Calculated properties

crystal, symmetry, system, functional, result
W3Se4Te2, "P3m1, No. 156", under 3 GPa pressure, LDA, theoretical direct band gap 0.907 eV
PbHgSe2, "C2/m, No. 12", -, GGA-PBEsol, V/N 25.4 A^3/atom